Computed values

(60-61) TB in TaN (WC structure); LAK + Landauer transport (remark: the same calculation in r2SCAN missed its lab check on pure metals' clean boundaries; a lower structure may exist; sensitive to the cell, as the crystal has few channels); area-specific resistance 539 fΩ m²; mean electron reflection probability 93.9 %; area-normalized Landauer conductance 0.001743 ×10¹⁵ S/m²
SiH3SiH2 adsorbed on I-precovered (5.9 nm⁻²) Si-terminated Mo3Si(110), lateral cell area: 1.35 nm²; rev-vdW-DF2; minimum Si(ads)-Si(surf) bond distance 2.37 Å; shortest interfacial Si–Mo bond, adsorbate Si to surface Mo 2.52 Å; shortest interfacial H–Mo bond, adsorbate H to surface Mo 1.78 Å; longest intra-adsorbate Si-H bond length 1.84 Å; intra-adsorbate Si–Si bond length 2.35 Å
cubic Ge [#227], Cu on Ge's site at the perfect screw dislocation, Burgers vector 1/2⟨110⟩, line along ⟨110⟩, core structure: glide set, reconstructed with a double period, one defect per 16.1 Å of line; DFT-r2SCAN (remark: this method missed its lab check in Si; the clean dislocation would itself be charged); binding energy to the dislocation, positive if they attract, Fermi level 48% of the way up the gap, charge -1 at the core and -2 in the bulk 1.08 eV
Zn2SnO4 (P4122) with Mo at 1.5×10²¹ cm⁻³ on 12.5% of Sn sites, periodically repeated neutral dopants, lattice constants fixed at the undoped r2SCAN values, no SOC; LAK on r2SCAN geometries (remark: not checked against measurements); Mo share of the CB edge 1.7 %; minority-spin CBM minus majority-spin CBM 0.021 eV